At the r²SCAN level, Rh3AuB (rhodium gold boride) [R-3m, #166] shows a reflectance (450 nm) of 58 %, a reflectance (550 nm) of 66 %, a reflectance (633 nm) of 68 % and a reflectance (650 nm) of 68 %.
At the r²SCAN level, Pd5Pt5Al2 [C2/m] shows a reflectance (450 nm) of 60 %, a reflectance (550 nm) of 64 %, a reflectance (633 nm) of 69 % and a reflectance (650 nm) of 69 %.